Computed values

Co2Al3 [P-3m1] by DFT (r2SCAN) → computed Eg 0.00 eV
Ni2PdAl [P4/mmm] by EAM (force field) → bulk modulus B0 100 GPa
Ru4Nb3C6 [R-3m] by DFT (r2SCAN) → computed Eg 0.00 eV
NbVO5 [Cc], +3% uniaxial strain along [010] by DFT-PBEsol → computed Eg 2.03 eV